Simulation summary

crystal, symmetry, system, functional, result
orthorhombic Sc6InAlN8, "Pmmm, orthorhombic", +1.5% uniaxial strain along [100], PET-OMat-S+D3(BJ) (machine-learned potential), strain energy per atom 2.798 meV per atom; uniaxial stress σ (positive in tension) 5.364 GPa
SrInGe, Pnma, on the lattice of SrInSn, PBEsol, electronic DOS in a window of about ±0.4 eV centered on the Fermi energy 0.383 states/eV per atom
SnPbSeTe, P4/mmm, "+3% uniaxial strain along [001], other dimensions held", r²SCAN, average nearest-neighbour interatomic distance 3.158 angstrom; shortest Te–neighbor distance in the first coordination shell 3.158 angstrom; longest Te bond length in the first coordination shell 3.233 angstrom
CaC2-I, "I4/mmm, tetragonal", -, PBE, static k value 10.5
trigonal Ta2Cr3CN4, "P3m1, trigonal", -, PBE, atomic volume 9.4 Å3/atom
ZrHfSiO6, P2, at 2 GPa, PET-MAD-S 1.6 (machine-learned potential), atomic volume 20.1 Å3/atom
triclinic CaZrC4, "P-1, triclinic", +3.6% biaxial strain in the (001) plane, PBEsol, atomic volume 13.1 Å3/atom
monoclinic Zr2TaMoC4, "C2/m, monoclinic", -, PBE, electronic DOS in a window of about ±0.2 eV centered on the Fermi energy 0.356 states/eV per atom